Computed values

We ran HSE06 ΔSCF on r2SCAN+rVV10 geometries on a Cl atom (bonded to 2 Zr of the surface) of reacted SiMeCl3 (split into CH3Cl2Si (on O and Zr) and Cl (on Zr)) on clean (-111) face of ZrO2 in the monoclinic phase (0.75 nm⁻² coverage) (remark: its lab check passed, but had no case like this; other products may be lower) and found that its binding energy Eb of the chlorine 2p3/2 level with respect to the vacuum level of the surface without adsorbates (calibrated to one measured line) is 203.36 eV.
When a Cl atom (bonded to Zr; accepting an H bond from O; one of 4 alike) of intact adsorbed ZrCl4 on AlN(0001) with its top Al layer fully capped by OH and H2O in a 3:1 ratio (1.00 nm⁻² coverage) is calculated with HSE06 ΔSCF on r2SCAN+rVV10 geometries (remark: its lab check passed, but had no case like this; the slab has an unscreened polarization field; the surface is metastable, as it has a lower form; partly dissociated, with a bond stretched by over 18%; the slab's own field lowers the top's lines by roughly 0.55 eV against the substrate's; a bond of the surface opens), the binding energy Eb of the chlorine 2p3/2 level with respect to the vacuum level of the surface without adsorbates (calibrated to one measured line) is 202.72 eV.
We ran PBEsol ΔSCF on r2SCAN+rVV10 geometries on a Cl atom (bonded to Mo; one of 3 alike) of intact adsorbed MoCl5 on α-cristobalite SiO2(101) with 2.4 OSiMe3 and 2.4 OH per nm² (coverage 0.61 per nm²) (remark: its lab check passed, but had no case like this; one of several forms of this termination; less sure, as electrons probably drifted into a level that the hole pulls down) and found that its binding energy Eb of the chlorine 2p3/2 level with respect to the vacuum level of the surface without adsorbates (calibrated to one measured line) is 204.24 eV.
When a Cl atom (bonded to Mo) of intact adsorbed MoO2Cl2 on hydroxylated (001) face of monoclinic-phase HfO2 bearing 7.6 bridging OH groups per square nanometer (0.95 nm⁻² coverage) is calculated with HSE06 ΔSCF on r2SCAN+rVV10 geometries (remark: its lab check passed, but had no case like this), the binding energy Eb of the chlorine 2p3/2 level with respect to the vacuum level of the surface without adsorbates (calibrated to one measured line) is 204.37 eV.
When a Cl atom (in Cl2Si; bonded to Si; one of 2 alike) of reacted Si2Cl6 (split into Cl3Si (on Pt), Cl2Si (on Pt) and Cl (on Pt)) on clean (111) surface of platinum (0.94 nm⁻² coverage) is calculated with r2SCAN ΔSCF on r2SCAN+rVV10 geometries (remark: its lab check passed, but had no case like this; other products may be lower), the EB(Cl 2p3/2) (EF = 0, calibrated to one experimental line) is 198.68 eV.